DFT results

HSE06 run on 4H-SiC (space group P63mc), pair made of a Cl-on-C substitution and a B-on-Si substitution, 4H polytype, charge +1, spin 1/2, on the hexagonal site of C and the quasi-cubic site of Si, about C1 symmetry finished: combined contribution of all boron atoms to the net spin magnetisation = 0.02 electrons, combined contribution of all carbon atoms to the net spin magnetisation = 0.27 electrons, combined contribution of all chlorine atoms to the net spin magnetisation = 0.02 electrons, combined contribution of all silicon atoms to the net spin magnetisation = 0.69 electrons
PBEsol on HSE06 geometries run on h-BN, pair made of a Si-on-B substitution and a Be-on-B substitution, at the measured lattice, charge +1, spin 1/2, about C1 symmetry finished: combined contribution of all boron atoms to the net spin magnetisation = -0.01 electrons, combined contribution of all beryllium atoms to the net spin magnetisation = 0.00 electrons, combined contribution of all nitrogen atoms to the net spin magnetisation = 1.01 electrons, combined contribution of all silicon atoms to the net spin magnetisation = 0.00 electrons